Computed values

According to transition-state theory on HSE06-D3(BJ)//r2SCAN+rVV10, the reaction O-H* + HfCp(NMe2)3 → O-Hf(C5H5)(NMe2)2* + HNMe2 (HfCp(NMe2)3 = (cyclopentadienyl)tris(dimethylamido)hafnium) at a full inhibitor layer of 2,2,6,6-tetramethyl-3,5-heptanedione (enol) (bound by Hthd + OH* → C11H19O2* + H2O; 1.7 per nm²), less one molecule per cell, on OH-terminated amorphous HfO$_{2}$ (6.7 OH nm⁻²) (supercell area 1.19 nm², p$_{gas}$ = 10 Pa) (remark: not checked against measurements; one patch of a glass that a learned potential made; with estimated vibrations) has a Arrhenius activation energy of the reaction from the adsorbed state (250 °C) of 0.21 eV, a log10 of the rate constant of the reaction from the adsorbed state in s⁻¹ (250 °C) of 9.0, a log10 of the reverse rate constant in s⁻¹ (250 °C) of 10.5 and a log10 of the reaction probability per collision (250 °C) of 0.0.

At the PBEsol ΔSCF on r2SCAN+rVV10 geometries level, a C atom (in C2H5Al; bonded to 2 H and Al) of the adsorbed product of the step O-AlMe2* + H → O-AlMe(CH2)* + H2 (earlier: AlMe3 monomer binds at O-H and loses Me as CH4) on α-cristobalite SiO2(101) with 4.9 single silanols per nm² (coverage 0.61 per nm²) (remark: its lab check passed, but had no case like this; the product may have lower forms; less sure, as electrons probably drifted into a level that the hole pulls down; about the mean of a spin-split line) shows a core-level C 1s binding energy (from the vacuum level of the adsorbate-free surface, calibrated to one measured line) of 290.02 eV.

According to r2SCAN+SOC + Boltzmann transport with a constant mean free path, YIrSi (yttrium iridium silicide) (#62) (at the r2SCAN equilibrium geometry, lattice constants ordered b < a < c) (remark: not checked against measurements) has a transverse orbital magnetoresistance Δρ/ρ (averaged over three axes, with field times mean free path at 100 T nm) of 0.89 %, a transverse orbital magnetoresistance Δρ/ρ (averaged over three axes, with field times mean free path at 1000 T nm) of 32 %, a longitudinal orbital magnetoresistance Δρ/ρ (averaged over three axes, with field times mean free path at 100 T nm) of 0.22 % and a longitudinal orbital magnetoresistance Δρ/ρ (averaged over three axes, with field times mean free path at 1000 T nm) of 7.9 %.

According to optB88-vdW//rev-vdW-DF2, the surface reaction SiH$_{3}$F* → SiH$_{3}$* + F* on the Si-terminated MnP-type RhSi(011) surface (axes b < a < c) (remark: the same calculation in rev-vdW-DF2 missed its lab check; only an estimate, as no saddle converged) has an activation barrier from the adsorbed reactant of 0.18 eV and an energy of the transition state relative to the gas-phase reactant of -0.39 eV.

According to HSE06 on r2SCAN geometries, a Zn atom (bonded to 4 O at 1.89 to 2.05 Å) (the higher in coupling of 2 such) in a-In–Ga–Zn–O with cation ratio In:Ga:Zn = 3:2:1 (no defects, quench #2) (remark: such values missed their lab check; a learned potential made the glass) has a quadrupole coupling C_Q of ⁶⁷Zn of 21.4 MHz.

According to harmonic transition-state theory on optB88-vdW//rev-vdW-DF2, the reaction Ru(cymene)(tmm)* → Ru(CH2C(CH)CH2)(cymene)* + H* on Ru(0001) precovered with 5.0 H per nm² (1.59 nm² cell, cymene: p-cymene, tmm: trimethylenemethane) (remark: the same calculation in rev-vdW-DF2 missed its lab check on clean surfaces' barriers; the search may have missed a lower arrangement of the layer; any barrier to entering the layer is left out; may be too fast, as any rise to the separated fragments isn't counted) has a log10 of the reaction probability per collision from the gas (300 °C, if the layer doesn't block it) of 0.0.

At the CCSD(T)//ωB97X-D3(BJ) level, gas-phase CCl$_{2}$Br fragmenting into CClBr and atomic chlorine (remark: not checked against measurements) shows a bond dissociation energy at 0 K of 2.80 eV.

According to HISS, V_O near the a-Al$_{2}$O$_{3}$/a-InGaZnO$_{4}$ interface (1.6 Å into the amorphous InGaZnO4 from interface 2, total charge 0, reaction: the O vacancy + H2 → 2 H on its cations) (remark: one path at one site in one model; not checked against measurements) has an energy of the initial state relative to the neutral site alone and H2 in the gas of 0.69 eV, an energy of the transition state relative to the neutral site alone and H2 in the gas of 2.12 eV and an energy of the final state relative to the neutral site alone and H2 in the gas of 1.03 eV.